Computed values

amorphous In-Ga oxide (In:Ga = 1:5), O atom (bonded to 3 Ga; 2.79 Å from the defect) at interstitial H (charge -1; as a hydroxyl; nearest metals Ga at 2.6 Å, Ga at 2.6 Å, Ga at 2.7 Å, Ga at 2.8 Å and Ga at 3.0 Å) / r²SCAN (remark: not checked against measurements; a learned potential made the glass; metals trap two of the electrons, and in HSE06 such forms are almost never as stable as charge +1; includes a lasting rearrangement of the glass; without the cell's charged background, about 0.2 eV higher per unit of positive charge; with the core hole its sign may differ) / O 1s binding energy shift in the initial-state approximation, relative to the O mean in the pristine film 0.44 eV / O 1s binding energy shift in the initial-state approximation, relative to the same atom without the defect -0.31 eV
the reactant complex of the gas-phase ligand exchange Al(C2H5)Cl2 + Zn(C2H5)2 → Al(C2H5)2Cl + Zn(C2H5)Cl, singlet / ωB97X-D3(BJ) / Zn–Cl distance (bond formed in the reaction) 2.82 Å / Mayer bond order of the Zn–Cl bond formed in the reaction 0.14
amorphous phase of In-Ga-Zn-O with 1:3:2 cation stoichiometry, O atom (of a hydroxyl; neighbours Ga at 1.95 Å (which has 5 O), Ga at 1.99 Å (5 O); H at 0.974 Å; 0.97 Å from the defect) at interstitial H (charge +1; as a hydroxyl; nearest metals Ga at 2.5 Å, Ga at 2.5 Å, Ga at 3.3 Å, Zn at 3.4 Å and Ga at 3.5 Å) / LAK with a full core hole on r2SCAN geometries (remark: such values missed their lab check; a learned potential made the glass) / change in oxygen K-edge X-ray absorption onset energy from that of the same atom without the defect 2.03 eV / O K-edge absorption centroid shift relative to the same atom without the defect 0.38 eV
Ge(111)–Cl (one Cl per surface Ge) after uptake of 7.2 O per nm², lateral cell area of 1.25 nm² / r2SCAN+rVV10 (remark: a rebuilt layer, which a real surface needn't reach; this method missed its lab check on level shifts) / valence band maximum of the slab's upper half relative to vacuum -6.56 eV / LUMO level of the upper half of the slab relative to vacuum -5.00 eV
amorphous phase of In-Ga-Zn-O with 5:1:6 cation stoichiometry, metal atom (of those within 4 Å) whose 1s level changes most at an O vacancy (charge +2) / r2SCAN ΔSCF (remark: not checked against measurements; a learned potential made the glass; without the cell's charged background, about 0.2 eV higher per unit of positive charge; some sites aren't minima in HSE06; some sites include a lasting rearrangement of the glass) / In 3d XPS binding-energy shift from the element's average in the defect-free film (mean over 14 In-occupied sites) 0.32 eV / min. ΔBE(In 3d) (14 In sites, vs. mean In BE of the defect-free film) 0.02 eV / maximum ΔE$_{B}$(In 3d) over 14 In-occupied sites, referenced to the mean for In in the defect-free film 0.67 eV / In 3d core-level shift (CLS) averaged over the 7 sites with 4 O as bonded neighbours and referenced to the mean In binding energy in the defect-free film 0.42 eV / In 3d core-level shift (CLS) averaged over the 6 sites with 5 O as bonded neighbours and referenced to the mean In binding energy in the defect-free film 0.24 eV
F incorporated interstitially just under the mixed Co–Si termination of CoSi$_{2}$(110), F coverage 4.9 atoms/nm² (4 per cell), most weakly bound atom at its most stable subsurface site within 2.15 Å of the surface, the rest staying adsorbed / rev-vdW-DF2 (remark: metastable, as a structure with a displaced host atom lies over 1 eV lower) / maximum host-atom displacement induced by all F atoms in the cell 0.81 Å / host-lattice strain energy per cell due to all F atoms 3.73 eV
4H-silicon carbide, pair made of a magnesium-on-silicon substitution and a beryllium-on-silicon substitution, 4H polytype, charge 0, spin 1, on the hexagonal site of Si and the hexagonal site of Si, about C1 symmetry / r2SCAN on HSE06 geometries (remark: such values missed their lab check; may be spin-contaminated; not corrected for spin contamination) / electron spin dipole-dipole part of the fine-structure parameter D 1433 MHz / spin-spin ZFS parameter abs(E$_{SS}$) 269 MHz
gas-phase ligand exchange between MoO(CH$_{3}$)$_{3}$Cl and Al(CH$_{3}$)$_{3}$ to form MoO(CH$_{3}$)$_{4}$ and Al(CH$_{3}$)$_{2}$Cl / transition-state theory with Eckart tunneling on r2SCAN-D4//ωB97X-D3(BJ) (remark: not checked against measurements; a lower saddle may exist; overstated, as the saddle lies below the reactants) / log10 k$_{HPL}$ at 100 °C (k in cm³/molecule/s) -13.0 / log10 k$_{HPL}$ at 200 °C (k in cm³/molecule/s) -13.5 / log10 k$_{HPL}$ at 300 °C (k in cm³/molecule/s) -13.8 / log10 k$_{HPL}$ at 400 °C (k in cm³/molecule/s) -14.0
Al_Si near the SiO$_{2}$/Al$_{0.25}$Ga$_{0.75}$N polar-face interfaces, 5.7 Å into amorphous SiO$_{2}$ from interface 2 (N face, (000$\bar{1}$), of Al$_{0.25}$Ga$_{0.75}$N), site bonded to 4 O / HSE (remark: one site in one model; this method missed its lab check) / isotropic hyperfine coupling constant A$_{iso}$ of the 17O nucleus with the most spin density, charge state 0 -44.9 MHz
individual Au atom on the (0001) surface of Hf / transition-state theory on PBEsol (remark: the same calculation in r2SCAN+rVV10 missed its lab check on barriers) / single-path hopping rate in the most favorable direction at 25 °C 3.3e+08 s⁻¹ / single-path hopping rate in the most favorable direction at 100 °C 1.8e+09 s⁻¹ / single-path hopping rate in the most favorable direction at 250 °C 1.2e+10 s⁻¹ / single-path hopping rate in the most favorable direction at 400 °C 3.4e+10 s⁻¹
Sn at the Σ11 (113)[1-10] symmetric tilt grain boundary in bcc Mo, 1.01 solute atoms per nm² / RPBE (remark: the same calculation in r2SCAN missed its lab check) / segregation energy at the most stable site, relative to the most stable site in bulk Mo (negative = bound) -1.27 eV
rutile SnO2 (space group P42/mnm), Sc on Sn's site, charge 0, spin 1/2, about Cs symmetry / PBEsol on HSE06 geometries / sum of O atomic spin populations 1.04 electrons / sum of Sc atomic spin populations -0.01 electrons / sum of Sn atomic spin populations -0.03 electrons